Simulation summary

GFN1-xTB (tight binding) predicts that the tungsten zirconium sulfide W2ZrS6 (space group P3m1) has a V/N of 18.3 Å³ per atom.
r²SCAN+rVV10 gives GaP2N3 (space group Cmcm) a V/N of 11.0 Å³ per atom.